Calculated properties

r2SCAN gives ordered Zr0.5Ti1.5Rh3 (space group P2_1/m) a resistivity–mean free path product along the worst axis of 25.0 ×10⁻¹⁶ Ω m².